At the r2SCAN+rVV10 level, Y4CCl6 [Pbam] shows a number of electrons in occupied 4d states per Y atom of 1.7, a centroid of the occupied Y 4d PDOS (E_F = 0) of -3.75 eV, a number of electrons in occupied 2p states per C atom of 3.4, a centroid of the occupied C 2p PDOS (E_F = 0) of -2.61 eV, a number of electrons in occupied 3p states per Cl atom of 5.4 and a centroid of the occupied Cl 3p PDOS (E_F = 0) of -5.88 eV.

According to r2SCAN+rVV10, BiSn2Y6Te3 [C2/m, monoclinic] has a number of electrons in occupied 6s states per Bi atom of 1.6, a centroid of the occupied Bi 6s PDOS (E_F = 0) of -11.32 eV, a number of electrons in occupied 6p states per Bi atom of 3.9, a centroid of the occupied Bi 6p PDOS (E_F = 0) of -2.71 eV, a number of electrons in occupied 5s states per Te atom of 1.7 and a centroid of the occupied Te 5s PDOS (E_F = 0) of -12.44 eV.